DFT results

Task: estimate the DFT-LDA result for the (11-20) surface of Sc2SbSe [P-6m2] (7.9 Å film).
Answer: calculated energy band gap 0.00 eV

Q: What does GGA-PBEsol give for hexagonal LuScO₃ [P6₃/mmc]?
A: The calculated energy band gap is 2.93 eV.